DFT-r2SCAN gives τ-boride Ni20AlB14 a DOS at the Fermi level of 0.62 per eV per atom.

DFT-r2SCAN predicts that the Hf-Rh-Ir-Sn compound HfRhIrSn (space group F-43m, #216) has a DOS at the Fermi level of 0.44 per eV per atom.

DFT-r2SCAN gives copper zirconium selenide (Cu3ZrSe4) (space group Amm2, #38) a DOS at the Fermi level of 0.47 per eV per atom.

DFT-r2SCAN predicts that Zr2Sb (space group C2/m) has a DOS at the Fermi level of 0.52 per eV per atom.

DFT-r2SCAN predicts that niobium vanadium gallium carbide (NbV3Ga2C2) (space group P3m1, #156) has a DOS at the Fermi level of 0.58 per eV per atom.

DFT-r2SCAN predicts that the V-Mo-Cr compound VMo4Cr (space group P4/mmm, #123) has a DOS at the Fermi level of 0.56 per eV per atom.

DFT-r2SCAN predicts that the Sr-Ag-Zn compound SrAg2Zn (space group Cmcm, #63) has a DOS at the Fermi level of 0.37 per eV per atom.

DFT-r2SCAN predicts that the Ce-Pd-Cd compound CePd6Cd (space group P4/mmm, #123) has a DOS at the Fermi level of 0.24 per eV per atom.

DFT-r2SCAN predicts that C15 ZrV2 has a DOS at the Fermi level of 1.42 per eV per atom.

DFT-r2SCAN gives the Ca-Pt-Al compound CaPt2Al9 (space group I4_1/amd, #141) a DOS at the Fermi level of 0.30 per eV per atom.

DFT-r2SCAN gives Mn2FeNi (space group P4mm) a DOS at the Fermi level of 0.40 per eV per atom.

DFT-r2SCAN gives RbBa2TeO6 (space group P21/c) a DOS at the Fermi level of 0.29 per eV per atom.

DFT-r2SCAN predicts that zirconium aluminum oxide (Zr6AlO) (space group R-3, #148) has a DOS at the Fermi level of 0.87 per eV per atom.

DFT-r2SCAN gives calcium gallium silicide (Ca3Ga2Si3) (space group Cmcm, #63) a DOS at the Fermi level of 0.42 per eV per atom.

DFT-r2SCAN predicts that MgAlSi (space group Pnma) has a DOS at the Fermi level of 0.24 per eV per atom.

DFT-r2SCAN predicts that U2Ru3Si5 (space group C2/c) has a DOS at the Fermi level of 0.55 per eV per atom.

DFT-r2SCAN gives the Sr-Y-Pt compound Sr3YPt8 (space group R3m, #160) a DOS at the Fermi level of 0.83 per eV per atom.

DFT-r2SCAN predicts that UReB4 (space group Pbam) has a DOS at the Fermi level of 0.37 per eV per atom.

DFT-r2SCAN gives molybdenum chromium boride (MoCrB) (space group Pnma, #62) a DOS at the Fermi level of 0.62 per eV per atom.

DFT-r2SCAN predicts that Zr6Co16Si7 G phase has a DOS at the Fermi level of 0.43 per eV per atom.

DFT-r2SCAN predicts that the Ca-Ag-Sn compound Ca8Ag2Sn (space group C2/m, #12) has a DOS at the Fermi level of 0.57 per eV per atom.

DFT-r2SCAN gives terbium nickel germanide (TbNi2Ge2) (space group I4/mmm, #139) a DOS at the Fermi level of 0.61 per eV per atom.

DFT-r2SCAN gives the Au-In compound Au7In3 (space group P-1, #2) a DOS at the Fermi level of 0.30 per eV per atom.

DFT-r2SCAN predicts that Mg2NiCuGa4 (space group Amm2) has a DOS at the Fermi level of 0.25 per eV per atom.